First-principles data

Within transition-state theory on r2SCAN+rVV10, the reaction Ge-Se + NH3 → Ge-NH2 + H-Se of one molecule with one Ge-Se bond in GeSe2 glass (at one 2.4 Å bond picked for a low product, with the attacked Ge bonded to 4 Se, and the leaving Se to 1 Se and 1 Ge at an angle of 108° to the bond) (remark: not checked against measurements; a learned potential made the glass; the highest of 2 saddles; a higher saddle may lie on the way; no tunnelling or back reaction) is found to have a log₁₀(k0/s⁻¹) at 25 °C, with the zero-point term absorbed into the prefactor k0 of 12.7, a base-10 logarithm of the unimolecular rate constant in s⁻¹ for reaction of the pre-reactive complex at 400 °C of 10.8, a log10 of the rate in s⁻¹, normalized per bond, at the equilibrium gas loading for 1 bar and 400 °C of 0.2, a log₁₀(k0/s⁻¹) at 400 °C, with the zero-point term absorbed into the prefactor k0 of 12.6, a base-10 logarithm of the unimolecular rate constant in s⁻¹ for reaction of the pre-reactive complex at 900 °C of 11.5 and a log10 of the rate in s⁻¹, normalized per bond, at the equilibrium gas loading for 1 bar and 900 °C of 2.3.

The reaction Ga-O + NH3 → Ga-NH2 + H-O of one molecule with one Ga-O bond in Ga2O3 glass (local geometry of one site picked for low-energy transition and final states: 1.79 Å bond from the attacked Ga (4 O ligands) to the leaving O (bound to 2 Ga, 103° apart)) was studied in transition-state theory on r2SCAN+rVV10 (remark: not checked against measurements; a learned potential made the glass; other bonds change too; rough, as the saddle's unstable mode wasn't resolved; the attacked bond doesn't fully break; no tunnelling or back reaction), where its log₁₀(k0/s⁻¹) at 25 °C, with the zero-point term absorbed into the prefactor k0 equals 13.9, its log₁₀(k0/s⁻¹) at 400 °C, with the zero-point term absorbed into the prefactor k0 equals 13.5 and its log₁₀(k0/s⁻¹) at 900 °C, with the zero-point term absorbed into the prefactor k0 equals 13.4.